PET-OMat-S (machine-learned potential) run on Sr2Mg2BiSb (space group I4mm, no. 107), 1 + 1 superlattice finished: θ_D from elastic constants = 221.7 K
MACE-MPA-0 (machine-learned potential) run on HfZrTeSe (space group Pm), 1 + 1 superlattice finished: θ_D from elastic constants = 253.4 K
MACE-MPA-0 (machine-learned potential) run on Ti4Ni3Pt3 (space group Amm2), 1 + 1 superlattice finished: θ_D from elastic constants = 297.1 K
SevenNet-l3i5 (machine-learned potential) run on HfTiSe3 (space group P21/m) finished: θ_D from elastic constants = 237.2 K
MACE-MPA-0 (machine-learned potential) run on Ba2Sr3Pt (space group Immm) finished: θ_D from elastic constants = 129.9 K
DFT-PBEsol run on LiSePS (space group Pm) finished: θ_D from elastic constants = 340.7 K
DFT-PBEsol run on SrPtSnSiGe (space group P4mm, no. 99), 1 + 1 superlattice finished: θ_D from elastic constants = 260.4 K
MACE-MPA-0 (machine-learned potential) run on Li2AgAuP4 (space group P1, no. 1), 1 + 1 superlattice finished: θ_D from elastic constants = 233.2 K
DFT-PBEsol run on Ta5V5Ru2 (space group Pmma, no. 51), 2 + 2 superlattice finished: θ_D from elastic constants = 351.6 K
PET-OMAD-S+D3(BJ) (machine-learned potential) run on SrCaMo2O8 (space group I-4, no. 82), 1 + 1 superlattice finished: θ_D from elastic constants = 393.7 K
DFT-r2SCAN run on NaLaNiCuAs2 (space group P3m1, no. 156), 1 + 1 superlattice finished: θ_D from elastic constants = 286.1 K
EAM (force field) run on Ti2Cu3Ag3 (space group Pmm2, no. 25), 1 + 1 superlattice finished: θ_D from elastic constants = 271.2 K
PET-OMat-S+D3(BJ) (machine-learned potential) run on RbCsKCu3P2 (space group R3m), 1 + 1 superlattice finished: θ_D from elastic constants = 166.2 K
DFT-r2SCAN run on Rb2Zn2AsP (space group P-3m1), 2 + 2 superlattice finished: θ_D from elastic constants = 277.8 K
DFT-PBEsol run on YNi2SiGe (space group P4/nmm, no. 129), 1 + 1 superlattice finished: θ_D from elastic constants = 411.9 K
PET-MAD-S 1.6 (machine-learned potential) run on Sr2AgHgBi2 (space group P3m1), 1 + 1 superlattice finished: θ_D from elastic constants = 151.4 K
DFT-PBEsol run on InBiTeSe (space group R3m, no. 160), 1 + 1 superlattice finished: θ_D from elastic constants = 191.4 K
MACE-MPA-0 (machine-learned potential) run on MnFe3Co3Pt (space group Pmm2, no. 25), 1 + 1 superlattice finished: θ_D from elastic constants = 344.7 K
DFT-r2SCAN run on ordered In0.5Ga0.5As (space group P3m1, no. 156), 3 + 3 superlattice finished: θ_D from elastic constants = 284.1 K
DFT-r2SCAN run on SrMgCoGa2 (space group P4/mmm, no. 123) (remark: doubtful) finished: θ_D from elastic constants = 327.2 K
DFT-PBEsol run on La2VWN4 (space group Pmmm, no. 47), 3 + 3 superlattice finished: θ_D from elastic constants = 532.1 K
PET-OMat-S (machine-learned potential) run on TiCrMo2C2N2 (space group P3m1, no. 156), 1 + 1 superlattice finished: θ_D from elastic constants = 808.5 K
PET-OMAD-S (machine-learned potential) run on Zr2Cu2SiGeP2 (space group P-4m2, no. 115), 1 + 1 superlattice finished: θ_D from elastic constants = 479.8 K
DFT-r2SCAN run on OsRuN4 (space group P2/m, no. 10), 1 + 1 superlattice finished: θ_D from elastic constants = 706.4 K